DFT (r2SCAN) run on hexagonal CrB3S6 (P6_3/m) finished: largest site-resolved magnetic moment = 2.76 μB, spontaneous magnetization = 0.00 T, energy gain of the FM state over the most stable alternative spin configuration = -7 meV per magnetic atom
r2SCAN+rVV10 run on α-CoI2 (P-3m1) finished: volume per atom = 30.5 Å³/atom
DFT (PBE) run on cubic Sc3CBi (Pm-3m) finished: magnetic moment per atom = 0.00 μ_B/atom
DFT (r2SCAN) run on Ag2TcF6 (P42/mnm) finished: ΔEf = -1.92 eV/atom